Simulation summary

compound; space group; case; method; remark; result
tetragonal Al1 Fe3 V2; P4/mmm, No. 123; (101)-oriented surface, thickness t = 10.8 Å; PBEsol; -; "N(E) within ~0.2 eV of EF 0.737 states/eV per atom; spin polarization around the Fermi energy -10.99 %; maximum site-projected spin moment 1.813 μ_B"
monoclinic Br2 F3 Tl5; C2/m, No. 12; -; HSE06; doubtful: it includes the strain energy of another functional's geometry; E_f -1.40 eV/atom
PtZn7; Fm-3m; -; WC; -; N(E) within ~0.4 eV of EF 0.249 states/eV per atom
cubic Cr1 Pt7; Fm-3m, No. 225; -; HSE06; doubtful; E_f -0.19 eV/atom